First-principles data

| compound | symmetry | theory | theoretical band gap in the photodiode [eV] |
|---|---|---|---|
| PdSeO4 | C2/c | HSE06, with r2SCAN's spin-orbit correction | 3.24 |
| gallium monosulfide | #166 | HSE06, with r2SCAN's spin-orbit correction | 2.41 |